Formula  Symmetry  Functional  Centre of the most intense infrared absorption band [cm^-1]  Intensity of the strongest infrared line [km/mol]  Summed IR intensity ΣI_IR [km/mol]  Maximum polar-mode LO frequency ωLO [cm^-1]
CrY2O6  I-42m  r²SCAN  892  2701  8086  1049